crystal, symmetry, case, functional, remark, result
bare Ru(0001) surface, -, "reaction SiMe2Cl2 → SiC2H6* + Cl* + Cl* (SiMe2Cl2 = dichlorodimethylsilane), 10 Pa gas pressure, 1.01 nm² cell", transition-state theory on rev-vdW-DF2//r2SCAN+rVV10, this method missed its lab check on sticking probabilities; with estimated vibrations, log10 of the rate constant of the reaction from the adsorbed state in s⁻¹ (250 °C) 7.9
aqueous cleavage of the Si-O bond of Si(CH3)3-OSi(OH)3 (a cluster model of a silylated oxide or low-k film) by water (helped by HF), -, "3 additional explicit water molecules, 1 M etchant, direct pathway without adduct formation", ωB97M-V/C-PCM//B3LYP-D4, this method missed its lab check, "Gibbs energy of the reactant complex relative to the separated reactants (25 °C) 34.3 kJ/mol; Gibbs energy of the transition state relative to the separated reactants (Si-O forms, Si-O breaks and H transfer, 25 °C) 117.8 kJ/mol; Gibbs energy of the product complex relative to the separated reactants (25 °C) 44.8 kJ/mol"
Co, P63/mmc, "sulfur solute on a cobalt site at an edge ⟨a⟩ dislocation on the basal plane, slip vector 1/3⟨11-20⟩, slip plane (0001), line sense along ⟨1-100⟩, linear defect density 1 per 8.7 Å", r2SCAN on RPBE geometries, this method missed its lab check in other metals; this method wrongly puts fcc cobalt below hcp, binding energy to the dislocation (positive if they attract) 0.06 eV
wurtzite AlN with Ca on 8.33% of the cation sites and Si on 8.33% of the cation sites, -, "(0001) film at 0% biaxial strain, one quasi-random Al40Ca4Si4N48 cell", DFT-LDA, the same calculation in r2SCAN+rVV10 missed its lab check, optical permittivity perpendicular to c 4.65; optical permittivity along c 4.84
"rearranged, otherwise clean β-Ga2O3(010) slab with HBr adsorbed at an areal density of 10.2 nm⁻²", -, "periodic surface cell, 1.37 nm² in area", r2SCAN+rVV10, "a rebuilt layer, which a real surface needn't reach", highest occupied level of the slab's upper half (relative to vacuum) -7.58 eV; lowest unoccupied level of the slab's upper half (relative to vacuum) -4.26 eV
scission of SiClF* into SiCl* and F* on Si-terminated MnP-type RhSi(011) (cell axes ordered b < a < c), -, -, harmonic transition-state theory on RPBE//rev-vdW-DF2, -, "log10 of the forward rate constant in s⁻¹ (200 °C) 8.0; log10 of the forward rate constant in s⁻¹ (300 °C) 8.8; log10 of the forward rate constant in s⁻¹ (400 °C) 9.4; log10 of the backward rate constant in s⁻¹ (300 °C, per site at unit coverages) 6.8"
"GaEt3 adsorbed on Si(100)-(2×1), with one H on each dimer atom", -, "adsorbed without dissociation, 0.85/nm²", r2SCAN+rVV10, -, deformation energy of the surface 0.01 eV; deformation energy of the adsorbate 0.08 eV; interaction energy of the deformed adsorbate and surface -0.70 eV; nonlocal dispersion term of the adsorption energy -0.44 eV
adsorbate-free Ge(100) with buckled Ge-Ge dimers in a p(2×2) arrangement, -, "C atom (in C2H5; bonded to 2 H and C, and to Ge of the surface) of reacted ZnEt2 (split into C2H5Zn (on Ge) and C2H5 (on Ge)), coverage 0.78 × 10¹⁴ cm⁻²", r2SCAN ΔSCF on r2SCAN+rVV10 geometries, "its lab check passed, but had no case like this; other products may be lower", "core-level C 1s binding energy (from the vacuum level of the adsorbate-free surface, calibrated to one measured line) 288.89 eV"
amorphous indium gallium oxide with an atomic In:Ga ratio of 1:5, -, "Ga atom (neighbours O at 1.83, 1.84, 1.85 and 1.85 Å; nearest metal Ga at 2.85 Å; 4.64 Å from the defect) at an O vacancy (charge +1; the missing O was bonded to 3 Ga; nearest metals Ga at 1.7 Å, Ga at 1.8 Å, Ga at 2.3 Å, Ga at 2.7 Å and Ga at 3.4 Å)", HSE06 on r2SCAN geometries, not checked against measurements; a learned potential made the glass; the structure isn't a minimum in HSE06; this method's Ga and In couplings were 30 to 70% too small in two measured radicals; the isotropic part lacks core polarization; this form is never the stable one in HSE06, isotropic ⁶⁹Ga hyperfine coupling 44.4 MHz; principal ⁶⁹Ga hyperfine value (smallest in size) 42.2 MHz; principal ⁶⁹Ga hyperfine value (middle in size) 42.4 MHz; principal ⁶⁹Ga hyperfine value (largest in size) 48.5 MHz
Os, P63/mmc, "freestanding [10-10]-oriented nanowire, 0.87 nm in diameter,, 20 atoms in one repeat length", r²SCAN, -, share of the bulk's bonds lost in the ideal cut (bonds of up to 3.21 Å) 30 %; share of undercoordinated atoms in the ideal cut 80 %
gaseous ReF6, -, name: rhenium hexafluoride, B2GP-PLYP-D3(BJ)//ωB97X-D3(BJ), not checked against measurements, vertical ionization energy 10.95 eV; adiabatic ionization energy 10.85 eV; vertical electron affinity 3.89 eV; adiabatic electron affinity 4.29 eV; anion vertical detachment energy 4.73 eV
"bare NiSi(010), in the setting Pnma, whose b is the shortest axis", -, "reacted GeH4 (split into GeH3 (on Ni and Si) and H (on Si)), coverage 0.89 per nm²", r2SCAN on r2SCAN+rVV10 geometries, "the thin slab distorts; the surface is metastable, as it has a lower form; other products may be lower", work function with the adsorbate 4.47 eV
amorphous Si3N4 with 4.3 NH2 and 4.3 NH per 100 Å² of surface, -, "tetrakis(dimethylamido)hafnium adsorbed on a full inhibitor layer of pivalic acid (bound by tBuCOOH + NH2* → C5H9O2* + NH3; 3.4 per nm²), 10 Pa gas pressure, 1.16 nm² cell", transition-state theory on r2SCAN+rVV10, not checked against measurements; one patch of a glass that a learned potential made; the slab has a lower form; with estimated vibrations, "log10 of the equilibrium fractional coverage by the intact molecule, ignoring reactions (250 °C) -9.8"
F-doped silicon oxide (SiOF) with 7 at.% F (amorphous Si36F8O68 model), -, "reaction Si-O + HCl → Si-Cl + H-O of one molecule with one Si-O bond, lowest obtained in a survey of bonds of the same type", PBE0-D3(BJ) on r2SCAN+rVV10 geometries, "barely checked against measurements; the glass is a bond-switching model; probably about 0.2 eV too low, to judge by coupled cluster on molecules", transition-state energy (relative to the free gas and the empty glass) 0.88 eV
bare Pt(111) surface, -, "reaction Ru(tmm)(CO)3 → Ru(tmm)(CO)2* + CO* (Ru(tmm)(CO)3 = tricarbonyl(trimethylenemethane)ruthenium) at a full inhibitor layer of acetylacetone (enol) (bound by Hacac → C5H7O2* + ½ H2; 2.4 per nm²), 1.67 nm² of surface per supercell", optB88-vdW//r2SCAN+rVV10, not checked against measurements, reaction energy (from the separated reactants to the adsorbed products) -0.64 eV
non-crystalline Al2O3 carrying 7.2 OH per nm² of surface, -, "C atom (bonded to 3 F and C; one of 2 alike) of intact adsorbed hexafluoroacetylacetone (enol), coverage 0.90 × 10¹⁴ cm⁻²", r2SCAN ΔSCF on r2SCAN+rVV10 geometries, "its lab check passed, but had no case like this; one small patch, and a learned potential made the glass; the surface is metastable, as it has a lower form; less sure, as electrons probably drifted into a level that the hole pulls down", "core-level C 1s binding energy (from the vacuum level of the adsorbate-free surface, calibrated to one measured line) 297.95 eV"